PbBiO(PO4) (P-1, triclinic); r²SCAN; net magnetic moment μ 0.00 Bohr magnetons per atom
Ta4MoC4 (I4/m, tetragonal); GGA-PBEsol; density ρ 13.68 g/cm³; decomposition energy (negative if stable) -8 meV atom⁻¹; electronic density of states at the Fermi level N(EF) 0.24 per eV per atom
In3CrO6 (R-3, rhombohedral); HSE; calculated smallest direct gap 3.05 eV; calculated Eg (with SOC) 2.99 eV
magnesium gallium oxide (P2_1/c, monoclinic); DD-r2SCANH with spin-orbit coupling; calculated Eg 6.20 eV
SrPd3In2 (P6/mmm, hexagonal), element: Pd; r2SCAN, initial state alone; mean initial-state EB(Pd 3d5/2) 335.55 eV; initial-state ΔEB of Pd 3d5/2 (max − min over sites) 0.00 eV
La2Pt7In12 (P-6, hexagonal); r2SCAN+rVV10; density ρ 11.28 g/cm³; decomposition energy (negative if stable) 35 meV atom⁻¹; cohesion energy 4.66 eV atom⁻¹; electronic density of states at the Fermi level N(EF) 0.39 per eV per atom
orthorhombic vanadium hemicarbide, (102) facet; r²SCAN; E_surf 3.20 J m⁻²
In2Ga3P3S3 (Cm, monoclinic), (010) facet, slab: large; the study of adsorption in HSE06+D4 (starting from r2SCAN's structures); CO adsorption energy (HSE06+D4) -0.40 eV